First-principles data

C3H5NS2 (No. 2) by r2SCAN+rVV10 => energy of formation -0.08 eV/atom
Sr2CuZn3 (No. 69) by r²SCAN => energy of formation -0.19 eV/atom
Cs2KCuF6 (Fm-3m) by r²SCAN => energy of formation -2.60 eV/atom
Y4Fe4Ga (No. 12) by r²SCAN => energy of formation -0.03 eV/atom